Task: estimate the ωB97X-D3(BJ) result for gaseous AlCl3(C2H4)⁺ (doublet, in loosely held pieces, cation of: trichloro(ethylene)aluminium) (remark: DFT may falsely share the charge between the ion's pieces).
Answer: zero-point energy correction 1.568 eV

Task: estimate the ωB97X-D3(BJ) result for gaseous HfCl3(NEtMe)⁺ (doublet, cation of: trichloro(ethylmethylamido)hafnium).
Answer: zero-point energy correction 3.072 eV

Task: estimate the ωB97X-D3(BJ) result for gaseous AlEtCl2⁻ (doublet, anion of: dichloro(ethyl)aluminium).
Answer: zero-point energy correction 1.830 eV

Q: What does ωB97X-D3(BJ) give for gaseous TiF4(OMe2)⁻ (doublet, anion of: (dimethyl ether)tetrafluorotitanium)?
A: The zero-point energy correction is 2.440 eV.

Task: estimate the ωB97X-D3(BJ) result for gaseous WBr3⁻ (quintet, anion of: tungsten tribromide).
Answer: zero-point energy correction 0.052 eV

Task: estimate the ωB97X-D3(BJ) result for gaseous Nb(OMe)2⁺ (triplet, cation of: dimethoxoniobium).
Answer: zero-point energy correction 2.289 eV

Task: estimate the ωB97X-D3(BJ) result for gaseous Si(nPr)Cl3 (name: trichloro(propyl)silane).
Answer: zero-point energy correction 2.744 eV

Task: estimate the ωB97X-D3(BJ) result for gaseous GaH2(NHMe)⁺ (doublet, cation of: dihydrido(methylamido)gallium).
Answer: zero-point energy correction 1.804 eV

Task: estimate the ωB97X-D3(BJ) result for gaseous WF2(NH2)⁺ (triplet, cation of: amidodifluorotungsten) (remark: a ground state's spin is unsure).
Answer: zero-point energy correction 0.815 eV, harmonic frequency of the softest vibrational mode 55 1/cm and highest vibrational frequency in the harmonic approximation 3576 1/cm

Task: estimate the ωB97X-D3(BJ) result for gaseous Nb(O)H3 (name: trihydridooxoniobium).
Answer: zero-point energy correction 0.611 eV, harmonic frequency of the softest vibrational mode 582 1/cm and highest vibrational frequency in the harmonic approximation 1878 1/cm

Q: What does ωB97X-D3(BJ) give for gaseous GeH2FCl⁻ (doublet, anion of: chlorofluorogermane)?
A: The zero-point energy correction is 0.465 eV, the harmonic frequency of the softest vibrational mode is 134 1/cm and the highest vibrational frequency in the harmonic approximation is 2054 1/cm.

Q: What does ωB97X-D3(BJ) give for gaseous MoF2Cl3⁺ (singlet, cation of: trichlorodifluoromolybdenum)?
A: The zero-point energy correction is 0.264 eV, the harmonic frequency of the softest vibrational mode is 80 1/cm and the highest vibrational frequency in the harmonic approximation is 768 1/cm.

Task: estimate the ωB97X-D3(BJ) result for gaseous GeH2(OMe)⁺ (singlet, cation of: dihydrido(methoxo)germanium).
Answer: zero-point energy correction 1.577 eV, harmonic frequency of the softest vibrational mode 123 1/cm and highest vibrational frequency in the harmonic approximation 3206 1/cm

Task: estimate the ωB97X-D3(BJ) result for gaseous PbCl4⁻ (doublet, anion of: lead tetrachloride).
Answer: zero-point energy correction 0.082 eV, harmonic frequency of the softest vibrational mode 44 1/cm and highest vibrational frequency in the harmonic approximation 275 1/cm

Task: estimate the ωB97X-D3(BJ) result for gaseous ClO (name: chlorine monoxide).
Answer: zero-point energy correction 0.056 eV and vibrational constant ω$_{e}$ 906 1/cm

Q: What does ωB97X-D3(BJ) give for gaseous Si(O)H2⁺ (doublet, cation of: dihydridooxosilicon) (remark: the ion is at best metastable)?
A: The zero-point energy correction is 0.479 eV.

Task: estimate the ωB97X-D3(BJ) result for gaseous nPrOH (name: 1-propanol).
Answer: zero-point energy correction 2.978 eV

Q: What does ωB97X-D3(BJ) give for gaseous Pd(PMe3)⁺ (doublet, cation of: (trimethylphosphine)palladium)?
A: The zero-point energy correction is 3.142 eV.

Q: What does ωB97X-D3(BJ) give for gaseous SnI4 (name: tin tetraiodide)?
A: The zero-point energy correction is 0.075 eV, the harmonic frequency of the softest vibrational mode is 44 1/cm and the highest vibrational frequency in the harmonic approximation is 250 1/cm.

Q: What does ωB97X-D3(BJ) give for gaseous WOF4(OMe2)⁺ (doublet, in loosely held pieces, cation of: (dimethyl ether)tetrafluorooxotungsten)?
A: The zero-point energy correction is 2.465 eV.

Q: What does ωB97X-D3(BJ) give for gaseous BHBr⁺ (singlet, cation of: bromohydridoboron)?
A: The zero-point energy correction is 0.325 eV.

Q: What does ωB97X-D3(BJ) give for gaseous InH2(OiPr)⁺ (doublet, cation of: dihydrido(isopropoxo)indium)?
A: The zero-point energy correction is 2.961 eV.

Task: estimate the ωB97X-D3(BJ) result for gaseous AlOF⁺ (doublet, cation of: fluorooxoaluminium).
Answer: zero-point energy correction 0.136 eV

Q: What does ωB97X-D3(BJ) give for gaseous TeS2⁻ (doublet, anion of: tellurium disulfide)?
A: The zero-point energy correction is 0.065 eV.

Q: What does ωB97X-D3(BJ) give for gaseous FeCp(CO)⁺ (quintet, cation of: carbonyl(cyclopentadienyl)iron) (remark: a ground state's spin is unsure)?
A: The zero-point energy correction is 2.486 eV.

Task: estimate the ωB97X-D3(BJ) result for gaseous Rh(hfac)(CO)2⁻ (doublet, anion of: dicarbonyl(hexafluoroacetylacetonato)rhodium).
Answer: zero-point energy correction 2.240 eV

Q: What does ωB97X-D3(BJ) give for gaseous FeCl(CO)3⁻ (triplet, anion of: tricarbonylchloroiron)?
A: The zero-point energy correction is 0.668 eV, the harmonic frequency of the softest vibrational mode is 59 1/cm and the highest vibrational frequency in the harmonic approximation is 2087 1/cm.

Q: What does ωB97X-D3(BJ) give for gaseous InO(OH)⁺ (doublet, cation of: hydroxooxoindium)?
A: The zero-point energy correction is 0.396 eV.

Q: What does ωB97X-D3(BJ) give for gaseous SnCl2(NMe2)2⁺ (doublet, cation of: dichlorobis(dimethylamido)tin)?
A: The zero-point energy correction is 4.515 eV.

Q: What does ωB97X-D3(BJ) give for gaseous InCl3(py)⁻ (doublet, anion of: trichloro(pyridine)indium)?
A: The zero-point energy correction is 2.472 eV.

Q: What does ωB97X-D3(BJ) give for gaseous MoCp(OMe)2 (name: (cyclopentadienyl)dimethoxomolybdenum)?
A: The zero-point energy correction is 4.585 eV.

Q: What does ωB97X-D3(BJ) give for gaseous [(GaH3)2]⁺ (doublet, in loosely held pieces, cation of: gallium trihydride dimer)?
A: The zero-point energy correction is 1.091 eV, the harmonic frequency of the softest vibrational mode is 112 1/cm and the highest vibrational frequency in the harmonic approximation is 4222 1/cm.